KCaI3 (P4/mbm) was studied in PBE, where its frequency of the lowest Γ-point optical mode (negative values denote imaginary frequencies) equals -28.28 cm-1.